FeOCl (space group P2/c), -1% uniaxial strain along [100] by LDA+U -> magnetization M 0.00 μB per atom
MnTiO$_2$Br$_2$ (space group Pmm2) by vdW-DF -> magnetization M 0.83 μB per atom
RuCoNi$_2$ (space group R3m) by r²SCAN+rVV10 -> magnetization M 0.69 μB per atom
FePd (space group R-3m) by revTPSS -> magnetization M 1.65 μB per atom [experiment: FePd (disordered fcc, Fm-3m): saturation moment per atom = 1.5 μB (298 K, atomically disordered)]
spinel MnIn$_2$O$_4$, biaxial ε$_∥$ = -0.75%, (001) plane by AM05+U -> magnetization M 0.00 μB per atom
Heusler MnCo2Sb (space group Fm-3m) by WC -> magnetization M 1.47 μB per atom
Ni$_2$PtPd (space group I4/mmm) by PW91 -> magnetization M 0.54 μB per atom
LiNbO3-type MnTiO$_3$, biaxial ε$_∥$ = +1.5%, (0001) plane by mBJ -> magnetization M 0.00 μB per atom
Sr$_2$MnReSb$_4$ (space group I$\bar{4}$m2) by PBE -> magnetization M 0.34 μB per atom
Mn3Fe3Sn2 (space group P4mm) by LDA (VWN) -> magnetization M 1.60 μB per atom
rhombohedral Cr2AlNbS6 (space group R3, No. 146) by PBEsol -> magnetization M 0.40 μB per atom
cubic Mn$_3$Ga (space group Fm$\bar{3}$m), magnetic ordering: ferromagnetic by MS2 -> magnetization M 1.00 μB per atom [experiment: Mn3Ga (cubic D0_3, Fm-3m): saturation moment per atom = 0.133 μB (film, 300 K, on V-buffered MgO, possible atomic disorder)]
Pb$_2$TiMnO$_6$ (space group P4/mmm), biaxial ε$_∥$ = -2%, (001) plane by PBE -> magnetization M 0.30 μB per atom
κ-carbide Fe$_3$AlC by PBEsol -> magnetization M 0.58 μB per atom
V$_5$Mn$_5$Si$_6$ (space group P31m) by PBE (remark: not the ground state) -> magnetization M 0.43 μB per atom
calcite-type FeBO$_3$ by HSE03 (remark: not the ground state) -> magnetization M 1.00 μB per atom